With HSE06 hybrid DFT, we obtain for a pair made of In on a lattice site and Te on a lattice site in diamond cubic Si in Fd-3m, cubic (charge 0, spin 1/2, about C3v symmetry, nucleus: Te with 3 Si at 2.60 to 2.61 Å and 1 In at 2.85 Å, part of the defect, 2.6 Å from the atom with the most spin) (remark: the cell is far too small for this state; the isotropic part lacks core polarization; in a test radical the isotropic part was over 25% off the all-electron value) a ¹²⁵Te principal hyperfine coupling of smallest magnitude of -2311 MHz, an intermediate-magnitude principal value of the ¹²⁵Te hyperfine tensor of -2311 MHz and a ¹²⁵Te Azz (principal hyperfine value of largest magnitude) of -2405 MHz.